Computed values

Crystal & Space group & Functional & Remark & Calculated band gap [eV] & experimental value \\
\hline
magnesium bismuthate & Pbcn, orthorhombic & HSE06 & - & 0.72 & Bi2MgO6 (P42/mnm): band gap 1.8 eV (approximate, n-type conducting) \\
NiCuAl3 & P3m1 & r2SCAN & - & 0.00 & - \\
Cd$_{2}$NbO$_{7}$Sb & Imma, orthorhombic & HSE06 & - & 3.60 & - \\
S$_{4}$Sc$_{2}$Sr & Pnma, orthorhombic & r²SCAN+rVV10 & - & 1.66 & - \\
As$_{6}$GdS$_{36}$Sb$_{17}$ & P1, triclinic & HSE06 & - & 2.10 & - \\
Ta7S12 & P-31m & r²SCAN+rVV10 & - & 0.00 & - \\
tin disulfide & P-31c, trigonal & HSE06 & - & 2.38 & SnS2 (berndtite, P-3m1): band gap 2.1 eV \\
AlF$_{6}$Rh & Fm-3m, cubic & HSE06 & - & 3.71 & - \\
Cs$_{2}$HfS$_{4}$SeZn$_{2}$ & C2/c, monoclinic & HSE06 & - & 1.46 & - \\
cubic CsHgCl3 & Pm-3m & HSE06 & - & 0.50 & - \\
Na$_{6}$O$_{2}$Te & Pbam, orthorhombic & HSE06 & - & 2.06 & - \\
ilmenite-type zinc metatitanate & R-3, rhombohedral & HSE06 & - & 4.86 & band gap 3.1 eV \\
RbMg2AsI2 & P-4m2 & HSE06 & - & 2.48 & - \\
CdSn2O5 & Cmcm & HSE06 & - & 2.14 & - \\
Cu$_{3}$Ge$_{4}$Pd$_{12}$ & I-43d, cubic & r2SCAN & - & 0.00 & - \\
NiO$_{3}$Sc & P2$_{1}$/c, monoclinic & r2SCAN & - & 0.35 & - \\
NdO$_{4}$Pa & Fd-3m, cubic & HSE06 & 4f levels left out & 4.53 & - \\
sulvanite-type copper vanadium telluride & P-43m, cubic & an optimally tuned hybrid with spin-orbit coupling & - & 1.08 & - \\
HgMgO$_{2}$ & R-3m, rhombohedral & HSE06 & - & 3.30 & - \\
B$_{9}$CaLi & C2/m, monoclinic & DD-r²SCANH & - & 0.70 & - \\
Al$_{4}$Ga$_{2}$O$_{9}$ & P-3c1, trigonal & an optimally tuned hybrid with spin-orbit coupling & - & 7.97 & - \\
As$_{4}$GeTe$_{7}$ & P-3m1, trigonal & HSE06 & - & 0.52 & - \\
AsCuSr & P6$_{3}$/mmc, hexagonal & r2SCAN & - & 0.10 & - \\
Bi$_{3}$Ca$_{2}$F$_{20}$K$_{3}$Sr$_{2}$ & I4$_{1}$/amd, tetragonal & HSE06 & - & 6.05 & - \\
Ba$_{23}$O$_{30}$Sr$_{6}$Zn & P1, triclinic & PBE0 & - & 4.32 & - \\
NbO$_{10}$V$_{3}$ & P-4m2, tetragonal & HSE06 & - & 2.61 & - \\
AgB$_{3}$O$_{5}$ & P2$_{1}$2$_{1}$2, orthorhombic & HSE06 & - & 4.74 & - \\
K2AgSb & Cmcm & r²SCAN+rVV10 & - & 1.40 & - \\
Ba$_{8}$F$_{23}$Li$_{6}$Mg$_{2}$N & Immm, orthorhombic & r2SCAN & - & 2.98 & - \\
B$_{6}$O$_{17}$Si$_{4}$ & C2, monoclinic & HSE06 & - & 7.17 & - \\
C$_{14}$KO$_{10}$Ta$_{3}$Ti$_{17}$ & P-3m1, trigonal & r2SCAN & - & 0.00 & - \\
K$_{2}$O$_{7}$Tl$_{2}$V$_{2}$ & P-3m1, trigonal & HSE06 & - & 3.18 & - \\